Relaxed structures from a DFT study of interstitial Co at the basal ⟨a⟩ edge dislocation in Co (P63/mmc)

They can include metastable forms and reference structures, such as a clean host or a free molecule. Learned potentials proposed many of the starting structures, and made any amorphous part.

The defect in the dipole's cell (Co745, net moment 1235.8 μB), relaxed in RPBE with the first 504 atoms held:
745
Lattice="39.1538 0 0 0.0682 24.4975 2.1788 0 0 8.7151" pbc="T T T"
Co 9.427 5.296 0.511
Co 12.111 5.293 0.528
Co 4.012 5.225 0.642
Co 6.728 5.303 0.561
Co 14.832 5.261 0.603
Co 19.924 0.987 0.742
Co 1.569 1.085 0.725
Co 17.309 1.12 0.718
Co 4.181 1.202 0.7
Co 14.694 1.227 0.691
Co 6.795 1.272 0.68
Co 9.428 1.291 0.673
Co 12.07 1.279 0.676
Co 25.227 4.828 0.71
Co 27.77 4.785 0.712
Co 30.311 4.782 0.713
Co 32.853 4.818 0.712
Co 22.678 4.904 0.705
Co 35.397 4.888 0.71
Co 20.113 5.01 0.694
Co 37.952 4.985 0.704
Co 1.378 5.101 0.686
Co 17.511 5.135 0.667
Co 22.529 0.862 0.76
Co 5.88 9.446 0.857
Co 10.704 9.447 0.927
Co 8.297 9.457 0.914
Co 13.114 9.45 0.887
Co 8.098 3.301 1.234
Co 10.758 3.294 1.22
Co 2.815 3.167 1.345
Co 16.056 3.208 1.316
Co 5.452 3.277 1.287
Co 13.414 3.287 1.257
Co 23.881 2.838 1.432
Co 26.457 2.773 1.443
Co 21.295 2.939 1.408
Co 0.197 3.033 1.391
Co 18.688 3.068 1.37
Co 26.546 6.84 1.409
Co 29.05 6.818 1.407
Co 31.555 6.834 1.409
Co 24.046 6.899 1.417
Co 34.058 6.886 1.416
Co 21.556 6.989 1.432
Co 36.555 6.968 1.428
Co 39.034 7.077 1.449
Co 26.615 10.937 1.364
Co 24.162 10.996 1.392
Co 21.711 11.099 1.433
Co 21.816 15.221 1.413
Co 19.091 7.109 1.463
Co 2.326 7.209 1.496
Co 16.668 7.256 1.538
Co 19.27 11.233 1.478
Co 2.159 11.333 1.507
Co 16.831 11.371 1.524
Co 19.377 15.364 1.459
Co 4.541 15.55 1.504
Co 16.923 15.485 1.489
Co 7.018 15.61 1.521
Co 9.498 15.634 1.53
Co 11.977 15.621 1.527
Co 14.454 15.571 1.511
Co 4.726 7.351 1.606
Co 4.603 11.448 1.552
Co 7.053 11.51 1.598
Co 9.497 11.519 1.625
Co 11.937 11.513 1.614
Co 14.385 11.471 1.573
Co 7.105 7.394 1.748
Co 14.284 7.38 1.679
Co 9.499 7.357 1.81
Co 11.901 7.366 1.789
Co 8.084 5.301 2.708
Co 10.768 5.293 2.689
Co 13.466 5.29 2.739
Co 2.685 5.163 2.847
Co 16.184 5.202 2.819
Co 5.364 5.279 2.782
Co 24.104 8.946 2.848
Co 26.58 8.887 2.831
Co 29.059 8.865 2.824
Co 31.539 8.88 2.83
Co 34.017 8.931 2.846
Co 24.179 13.047 2.793
Co 21.736 13.16 2.842
Co 21.909 17.282 2.842
Co 23.828 0.813 2.948
Co 21.228 0.921 2.93
Co 2.875 1.147 2.892
Co 18.617 1.054 2.909
Co 5.487 1.244 2.867
Co 16.001 1.18 2.883
Co 8.109 1.286 2.854
Co 10.75 1.288 2.852
Co 13.384 1.26 2.861
Co 26.499 4.802 2.89
Co 29.041 4.779 2.891
Co 31.582 4.795 2.891
Co 34.124 4.849 2.89
Co 23.953 4.862 2.887
Co 36.673 4.933 2.886
Co 0.084 5.042 2.875
Co 21.398 4.954 2.88
Co 18.818 5.07 2.862
Co 21.639 9.041 2.872
Co 36.488 9.019 2.867
Co 38.945 9.135 2.894
Co 19.189 9.169 2.905
Co 2.234 9.27 2.934
Co 19.297 13.301 2.887
Co 2.138 13.397 2.919
Co 16.854 13.429 2.932
Co 19.474 17.422 2.902
Co 17 17.535 2.927
Co 4.494 17.596 2.936
Co 14.507 17.618 2.94
Co 6.996 17.656 2.944
Co 9.501 17.681 2.947
Co 12.005 17.668 2.946
Co 17.234 21.588 2.938
Co 4.356 21.657 2.92
Co 6.929 21.723 2.91
Co 12.077 21.736 2.91
Co 14.652 21.68 2.919
Co 9.502 21.751 2.907
Co 16.754 9.315 2.956
Co 4.665 9.403 2.997
Co 14.325 9.43 3.032
Co 4.591 13.5 2.958
Co 14.402 13.522 2.971
Co 7.047 13.562 2.987
Co 9.499 13.581 2.998
Co 11.949 13.57 2.994
Co 22.46 21.324 3.022
Co 19.834 21.465 2.972
Co 9.501 9.449 3.107
Co 7.091 9.462 3.068
Co 11.908 9.45 3.091
Co 6.774 3.299 3.437
Co 9.428 3.297 3.399
Co 12.088 3.293 3.412
Co 1.503 3.099 3.549
Co 17.375 3.14 3.523
Co 4.133 3.23 3.496
Co 14.736 3.26 3.465
Co 25.169 2.801 3.617
Co 22.59 2.884 3.6
Co 19.995 3.001 3.57
Co 27.798 6.824 3.586
Co 30.302 6.821 3.586
Co 22.799 6.94 3.602
Co 25.295 6.865 3.591
Co 32.807 6.855 3.591
Co 35.308 6.923 3.6
Co 20.319 7.046 3.622
Co 37.798 7.02 3.615
Co 1.109 7.141 3.646
Co 22.936 11.042 3.591
Co 25.389 10.961 3.555
Co 20.49 11.164 3.634
Co 23.031 15.149 3.56
Co 20.598 15.294 3.617
Co 15.861 19.616 3.647
Co 5.689 19.667 3.643
Co 8.231 19.712 3.642
Co 10.772 19.718 3.642
Co 13.314 19.685 3.644
Co 21.213 23.411 3.63
Co 18.601 23.545 3.607
Co 3.012 23.633 3.595
Co 5.606 23.722 3.579
Co 13.402 23.739 3.573
Co 15.998 23.662 3.589
Co 8.2 23.768 3.565
Co 10.802 23.773 3.561
Co 17.873 7.18 3.671
Co 3.531 7.281 3.721
Co 0.939 11.266 3.665
Co 18.051 11.304 3.68
Co 3.38 11.396 3.708
Co 15.61 11.429 3.727
Co 18.152 15.428 3.654
Co 3.305 15.506 3.672
Co 15.69 15.533 3.68
Co 5.779 15.585 3.692
Co 8.258 15.627 3.706
Co 10.738 15.632 3.709
Co 13.216 15.601 3.699
Co 21.01 19.397 3.677
Co 18.421 19.517 3.656
Co 15.473 7.331 3.782
Co 5.828 11.487 3.755
Co 8.277 11.519 3.794
Co 10.717 11.517 3.803
Co 13.16 11.499 3.775
Co 5.916 7.396 3.861
Co 13.095 7.382 3.925
Co 8.299 7.373 3.97
Co 10.701 7.354 3.988
Co 6.728 5.302 4.919
Co 9.427 5.296 4.868
Co 12.111 5.294 4.886
Co 14.694 1.227 5.049
Co 6.795 1.272 5.037
Co 9.428 1.291 5.031
Co 12.07 1.279 5.034
Co 1.378 5.101 5.043
Co 17.511 5.135 5.024
Co 4.011 5.226 4.999
Co 14.831 5.261 4.96
Co 25.342 8.911 5.017
Co 27.82 8.871 5.004
Co 30.299 8.868 5.004
Co 32.779 8.901 5.016
Co 22.87 8.989 5.038
Co 35.254 8.971 5.035
Co 22.956 13.097 4.997
Co 20.517 13.23 5.044
Co 22.529 0.862 5.118
Co 19.924 0.987 5.099
Co 1.569 1.085 5.083
Co 17.309 1.12 5.075
Co 4.181 1.202 5.058
Co 25.227 4.828 5.067
Co 27.77 4.785 5.07
Co 30.311 4.782 5.07
Co 32.853 4.818 5.07
Co 22.678 4.904 5.063
Co 35.397 4.888 5.068
Co 20.113 5.01 5.052
Co 37.952 4.985 5.061
Co 20.412 9.102 5.065
Co 37.719 9.074 5.058
Co 1.014 9.201 5.09
Co 17.97 9.241 5.106
Co 3.45 9.34 5.14
Co 18.077 13.368 5.088
Co 3.363 13.453 5.117
Co 15.628 13.481 5.131
Co 20.697 17.355 5.057
Co 18.241 17.482 5.096
Co 5.744 17.63 5.119
Co 13.257 17.647 5.123
Co 15.755 17.58 5.113
Co 8.248 17.673 5.125
Co 10.753 17.679 5.126
Co 18.531 21.53 5.132
Co 15.941 21.639 5.106
Co 5.642 21.695 5.093
Co 8.215 21.742 5.087
Co 10.789 21.749 5.087
Co 13.364 21.713 5.092
Co 5.88 9.446 5.214
Co 15.539 9.382 5.171
Co 13.114 9.45 5.245
Co 5.819 13.536 5.153
Co 8.274 13.576 5.174
Co 10.724 13.579 5.176
Co 13.175 13.552 5.164
Co 21.144 21.395 5.174
Co 10.704 9.447 5.285
Co 8.297 9.457 5.272
Co 5.452 3.278 5.645
Co 8.099 3.301 5.591
Co 10.759 3.294 5.577
Co 13.414 3.287 5.615
Co 0.197 3.033 5.748
Co 18.688 3.068 5.727
Co 2.815 3.167 5.703
Co 16.056 3.208 5.674
Co 26.615 10.937 5.722
Co 24.162 10.996 5.749
Co 6.902 23.75 5.75
Co 9.5 23.775 5.739
Co 12.103 23.761 5.744
Co 23.881 2.838 5.789
Co 26.457 2.773 5.801
Co 21.295 2.939 5.766
Co 26.546 6.84 5.767
Co 29.05 6.818 5.765
Co 31.555 6.834 5.767
Co 24.046 6.899 5.774
Co 34.058 6.886 5.774
Co 21.556 6.989 5.789
Co 36.555 6.968 5.786
Co 19.091 7.109 5.82
Co 39.034 7.077 5.806
Co 21.711 11.099 5.791
Co 19.27 11.233 5.835
Co 21.816 15.221 5.771
Co 19.377 15.364 5.816
Co 16.923 15.485 5.847
Co 19.71 19.459 5.843
Co 4.416 19.633 5.823
Co 17.138 19.57 5.829
Co 6.96 19.694 5.821
Co 9.501 19.72 5.82
Co 12.043 19.706 5.822
Co 14.587 19.655 5.824
Co 22.522 23.348 5.822
Co 19.906 23.478 5.797
Co 17.298 23.608 5.777
Co 4.309 23.683 5.766
Co 14.7 23.706 5.76
Co 2.326 7.209 5.854
Co 16.668 7.256 5.895
Co 2.159 11.333 5.865
Co 4.603 11.448 5.91
Co 16.831 11.371 5.882
Co 14.385 11.471 5.93
Co 4.541 15.55 5.861
Co 7.018 15.61 5.879
Co 9.498 15.634 5.888
Co 11.977 15.621 5.884
Co 14.454 15.571 5.869
Co 22.325 19.331 5.877
Co 4.726 7.352 5.964
Co 14.284 7.38 6.036
Co 7.053 11.51 5.956
Co 9.497 11.519 5.982
Co 11.937 11.513 5.972
Co 7.105 7.393 6.106
Co 11.901 7.366 6.147
Co 9.498 7.357 6.167
Co 10.768 5.293 7.047
Co 5.364 5.28 7.14
Co 8.084 5.301 7.065
Co 13.467 5.29 7.097
Co 2.875 1.147 7.249
Co 5.487 1.244 7.225
Co 16.001 1.18 7.24
Co 8.109 1.286 7.211
Co 10.75 1.288 7.21
Co 13.385 1.26 7.218
Co 26.499 4.802 7.247
Co 29.041 4.779 7.249
Co 31.582 4.795 7.249
Co 34.124 4.849 7.248
Co 23.953 4.862 7.244
Co 36.673 4.933 7.244
Co 0.084 5.042 7.233
Co 21.398 4.954 7.237
Co 18.818 5.07 7.22
Co 2.685 5.163 7.205
Co 16.184 5.202 7.176
Co 24.104 8.946 7.205
Co 26.58 8.887 7.188
Co 29.059 8.865 7.181
Co 31.539 8.88 7.188
Co 34.017 8.931 7.204
Co 21.639 9.041 7.229
Co 36.488 9.019 7.225
Co 24.179 13.047 7.151
Co 21.736 13.16 7.199
Co 19.297 13.3 7.245
Co 21.909 17.282 7.2
Co 23.828 0.813 7.305
Co 21.228 0.921 7.288
Co 18.617 1.054 7.266
Co 38.945 9.135 7.252
Co 19.189 9.169 7.262
Co 2.234 9.27 7.291
Co 16.754 9.314 7.314
Co 2.138 13.397 7.276
Co 16.854 13.429 7.289
Co 4.591 13.5 7.315
Co 14.402 13.522 7.328
Co 7.047 13.562 7.345
Co 19.474 17.422 7.259
Co 17.001 17.535 7.285
Co 4.494 17.596 7.293
Co 14.507 17.618 7.297
Co 6.996 17.656 7.302
Co 9.501 17.681 7.305
Co 12.005 17.668 7.304
Co 19.834 21.465 7.33
Co 17.234 21.588 7.296
Co 4.356 21.658 7.278
Co 6.929 21.723 7.268
Co 12.077 21.736 7.267
Co 14.652 21.68 7.276
Co 9.502 21.751 7.265
Co 4.665 9.403 7.354
Co 14.325 9.43 7.389
Co 7.091 9.461 7.426
Co 11.908 9.45 7.449
Co 9.499 13.581 7.356
Co 11.949 13.57 7.351
Co 22.461 21.324 7.38
Co 9.501 9.449 7.464
Co 6.773 3.299 7.794
Co 9.428 3.296 7.756
Co 12.088 3.293 7.769
Co 14.736 3.26 7.823
Co 19.995 3.001 7.927
Co 1.503 3.099 7.906
Co 17.375 3.14 7.881
Co 4.133 3.23 7.853
Co 27.798 6.824 7.944
Co 30.302 6.821 7.944
Co 25.295 6.865 7.948
Co 32.807 6.855 7.948
Co 22.936 11.042 7.948
Co 25.389 10.961 7.912
Co 23.031 15.149 7.917
Co 5.605 23.722 7.937
Co 13.402 23.739 7.93
Co 15.998 23.662 7.947
Co 8.2 23.768 7.922
Co 10.802 23.773 7.919
Co 25.169 2.801 7.975
Co 22.59 2.884 7.958
Co 22.799 6.94 7.959
Co 35.308 6.923 7.958
Co 20.319 7.046 7.98
Co 37.798 7.02 7.973
Co 1.109 7.141 8.003
Co 17.873 7.18 8.028
Co 20.49 11.164 7.992
Co 0.939 11.266 8.022
Co 18.051 11.304 8.037
Co 20.598 15.294 7.975
Co 18.152 15.428 8.011
Co 3.305 15.506 8.03
Co 15.69 15.532 8.037
Co 5.779 15.585 8.049
Co 21.01 19.397 8.035
Co 18.421 19.517 8.013
Co 15.861 19.616 8.005
Co 5.689 19.667 8
Co 8.231 19.712 7.999
Co 10.772 19.718 8
Co 13.314 19.685 8.001
Co 21.214 23.411 7.987
Co 18.601 23.545 7.965
Co 3.012 23.633 7.953
Co 3.531 7.281 8.078
Co 15.473 7.33 8.139
Co 3.38 11.396 8.066
Co 15.61 11.429 8.085
Co 5.828 11.487 8.112
Co 13.16 11.5 8.132
Co 8.258 15.627 8.063
Co 10.738 15.632 8.067
Co 13.216 15.601 8.056
Co 5.916 7.397 8.218
Co 8.276 11.519 8.152
Co 10.717 11.517 8.16
Co 8.298 7.372 8.327
Co 10.701 7.354 8.346
Co 13.095 7.382 8.282
Co 25.342 8.911 9.374
Co 27.82 8.871 9.362
Co 30.299 8.868 9.361
Co 32.779 8.901 9.373
Co 22.87 8.989 9.395
Co 35.254 8.971 9.392
Co 20.412 9.102 9.423
Co 37.719 9.074 9.416
Co 1.014 9.201 9.448
Co 22.956 13.097 9.354
Co 20.517 13.23 9.401
Co 18.077 13.368 9.446
Co 20.697 17.355 9.415
Co 5.642 21.695 9.45
Co 8.215 21.742 9.444
Co 10.789 21.749 9.444
Co 13.364 21.713 9.449
Co 17.97 9.241 9.464
Co 3.45 9.34 9.498
Co 15.539 9.382 9.529
Co 3.363 13.453 9.475
Co 5.819 13.536 9.511
Co 15.628 13.481 9.489
Co 8.274 13.576 9.531
Co 10.724 13.579 9.534
Co 13.175 13.551 9.521
Co 18.241 17.482 9.453
Co 5.744 17.63 9.477
Co 13.257 17.647 9.48
Co 15.755 17.58 9.471
Co 8.248 17.673 9.482
Co 10.753 17.679 9.484
Co 21.144 21.395 9.532
Co 18.531 21.53 9.49
Co 15.941 21.639 9.463
Co 17.298 23.608 10.134
Co 4.309 23.683 10.124
Co 6.902 23.75 10.108
Co 14.7 23.706 10.117
Co 9.5 23.776 10.097
Co 12.103 23.761 10.102
Co 22.325 19.33 10.234
Co 19.71 19.459 10.2
Co 4.416 19.632 10.18
Co 17.138 19.57 10.187
Co 6.96 19.694 10.178
Co 9.501 19.72 10.178
Co 12.043 19.706 10.179
Co 14.587 19.655 10.181
Co 22.522 23.348 10.18
Co 19.906 23.478 10.154
Co 32.936 0.764 0.749
Co 35.537 0.866 0.737
Co 38.131 0.974 0.729
Co 27.731 0.716 0.771
Co 30.337 0.702 0.761
Co 25.129 0.782 0.771
Co 26.661 15.04 1.346
Co 29.07 15.063 1.34
Co 29.035 2.733 1.441
Co 31.606 2.755 1.435
Co 34.18 2.824 1.425
Co 36.762 2.924 1.412
Co 29.067 10.906 1.373
Co 31.522 10.925 1.385
Co 33.98 10.983 1.409
Co 36.43 11.08 1.438
Co 31.479 15.028 1.36
Co 24.238 15.094 1.371
Co 33.907 15.09 1.396
Co 36.334 15.212 1.431
Co 38.873 11.202 1.469
Co 38.775 15.334 1.458
Co 2.074 15.451 1.482
Co 26.718 17.134 2.702
Co 31.456 17.115 2.73
Co 29.097 17.229 2.668
Co 26.629 12.979 2.78
Co 29.073 12.956 2.772
Co 31.521 12.973 2.798
Co 33.966 13.039 2.826
Co 24.319 17.146 2.774
Co 33.852 17.14 2.8
Co 31.627 0.712 2.94
Co 34.224 0.797 2.929
Co 36.828 0.91 2.914
Co 0.274 1.03 2.906
Co 36.406 13.146 2.855
Co 38.846 13.27 2.886
Co 36.257 17.274 2.861
Co 38.698 17.392 2.893
Co 2.011 17.502 2.915
Co 33.224 21.302 2.94
Co 35.82 21.361 2.927
Co 38.395 21.46 2.917
Co 1.804 21.565 2.915
Co 26.439 0.733 2.958
Co 29.036 0.686 2.952
Co 25.036 21.283 3.011
Co 27.685 21.285 3.015
Co 30.48 21.255 3
Co 27.841 10.912 3.545
Co 27.877 15.026 3.498
Co 30.274 15.011 3.505
Co 25.458 15.052 3.523
Co 32.696 15.052 3.55
Co 27.751 2.743 3.617
Co 30.319 2.736 3.613
Co 32.887 2.783 3.604
Co 35.465 2.867 3.594
Co 38.054 2.978 3.58
Co 30.294 10.908 3.554
Co 32.75 10.947 3.572
Co 35.205 11.029 3.602
Co 37.652 11.14 3.632
Co 35.124 15.151 3.597
Co 37.557 15.274 3.626
Co 32.537 19.171 3.631
Co 34.855 19.266 3.647
Co 37.297 19.384 3.637
Co 0.645 19.491 3.636
Co 3.163 19.589 3.641
Co 29.104 23.17 3.631
Co 31.781 23.191 3.625
Co 34.406 23.308 3.616
Co 36.999 23.413 3.604
Co 0.432 23.525 3.601
Co 0.847 15.394 3.65
Co 25.88 19.168 3.737
Co 23.497 19.263 3.711
Co 26.429 23.23 3.653
Co 23.816 23.313 3.651
Co 28.151 19.154 3.894
Co 30.359 19.096 3.964
Co 27.849 12.951 4.945
Co 30.231 16.939 4.922
Co 27.859 16.979 4.897
Co 25.493 17.055 4.918
Co 32.611 17.077 4.94
Co 30.294 12.944 4.957
Co 25.398 12.996 4.962
Co 32.747 12.985 4.986
Co 35.185 13.089 5.02
Co 37.624 13.209 5.05
Co 23.114 17.196 4.993
Co 35.02 17.211 5.02
Co 27.734 0.707 5.123
Co 30.335 0.696 5.113
Co 25.128 0.77 5.121
Co 32.935 0.753 5.1
Co 35.534 0.855 5.094
Co 38.13 0.97 5.086
Co 0.913 13.334 5.081
Co 37.459 17.339 5.06
Co 0.77 17.451 5.084
Co 3.251 17.55 5.105
Co 34.46 21.248 5.13
Co 37.089 21.393 5.104
Co 0.518 21.51 5.096
Co 3.083 21.615 5.095
Co 31.762 21.048 5.188
Co 26.46 21.105 5.217
Co 29.125 21.057 5.222
Co 23.778 21.263 5.199
Co 29.067 10.903 5.732
Co 31.524 10.919 5.744
Co 29.064 14.949 5.707
Co 26.651 14.98 5.699
Co 31.489 14.964 5.714
Co 24.237 15.085 5.728
Co 29.035 2.736 5.794
Co 31.605 2.758 5.787
Co 34.176 2.825 5.777
Co 36.758 2.922 5.766
Co 33.981 10.98 5.767
Co 36.43 11.081 5.795
Co 38.873 11.202 5.827
Co 33.904 15.092 5.756
Co 36.334 15.218 5.79
Co 38.774 15.337 5.816
Co 2.074 15.452 5.84
Co 35.969 19.322 5.836
Co 38.52 19.436 5.818
Co 1.896 19.541 5.817
Co 27.792 23.137 5.815
Co 30.433 23.118 5.804
Co 25.159 23.223 5.82
Co 33.051 23.192 5.786
Co 35.68 23.334 5.781
Co 38.286 23.462 5.779
Co 1.724 23.582 5.776
Co 33.354 19.183 5.909
Co 24.929 19.192 5.963
Co 27.705 19.093 6.201
Co 30.391 19.059 6.262
Co 26.666 17.035 7.048
Co 29.054 17.06 7.04
Co 29.072 12.928 7.142
Co 26.631 12.963 7.142
Co 31.458 17.006 7.066
Co 24.304 17.13 7.139
Co 31.515 12.954 7.159
Co 33.964 13.033 7.183
Co 36.404 13.147 7.213
Co 38.846 13.271 7.243
Co 33.824 17.14 7.172
Co 36.239 17.277 7.221
Co 29.036 0.714 7.3
Co 31.641 0.742 7.285
Co 26.426 0.751 7.3
Co 34.242 0.816 7.273
Co 36.837 0.917 7.267
Co 0.277 1.032 7.262
Co 38.688 17.395 7.252
Co 2.008 17.503 7.273
Co 33.141 21.207 7.341
Co 35.789 21.336 7.29
Co 38.384 21.454 7.276
Co 1.801 21.564 7.273
Co 25.093 21.217 7.382
Co 27.763 21.166 7.458
Co 30.455 21.153 7.463
Co 38.055 2.98 7.938
Co 27.839 10.909 7.912
Co 30.297 10.906 7.92
Co 32.755 10.945 7.934
Co 25.446 15.03 7.897
Co 27.863 15.006 7.877
Co 30.271 14.996 7.883
Co 32.697 15.024 7.919
Co 27.749 2.749 7.978
Co 30.322 2.744 7.975
Co 32.894 2.79 7.965
Co 35.47 2.874 7.953
Co 35.207 11.027 7.96
Co 37.653 11.139 7.989
Co 35.121 15.149 7.952
Co 37.553 15.275 7.982
Co 0.845 15.395 8.007
Co 34.682 19.27 8.001
Co 37.249 19.382 7.992
Co 0.633 19.49 7.993
Co 3.16 19.588 7.998
Co 26.459 23.221 7.99
Co 29.108 23.176 7.991
Co 31.758 23.206 7.972
Co 23.835 23.3 7.993
Co 34.378 23.29 7.955
Co 36.989 23.406 7.956
Co 0.428 23.522 7.956
Co 31.985 19.157 8.104
Co 23.595 19.269 8.065
Co 26.264 19.174 8.157
Co 29.066 19.162 8.315
Co 27.876 17.108 9.193
Co 30.26 17.106 9.195
Co 25.407 13.005 9.329
Co 27.856 12.973 9.318
Co 30.291 12.966 9.327
Co 25.506 17.089 9.27
Co 32.628 17.084 9.302
Co 32.738 12.996 9.352
Co 35.184 13.086 9.376
Co 37.624 13.208 9.406
Co 0.914 13.333 9.438
Co 23.119 17.208 9.352
Co 35.03 17.22 9.374
Co 37.462 17.337 9.416
Co 0.771 17.45 9.44
Co 3.252 17.55 9.461
Co 23.751 21.292 9.543
Co 34.504 21.293 9.476
Co 37.1 21.403 9.457
Co 0.521 21.512 9.452
Co 3.084 21.615 9.452
Co 26.366 21.227 9.574
Co 31.862 21.204 9.555
Co 29.101 21.188 9.652
Co 33.418 19.214 10.148
Co 30.45 23.206 10.144
Co 33.087 23.271 10.137
Co 35.694 23.359 10.137
Co 38.29 23.468 10.136
Co 1.725 23.583 10.133
Co 24.888 19.227 10.243
Co 35.987 19.329 10.163
Co 38.524 19.436 10.167
Co 1.897 19.541 10.173
Co 27.769 23.221 10.154
Co 25.132 23.277 10.177
Co 27.56 19.239 10.285
Co 30.661 19.224 10.264
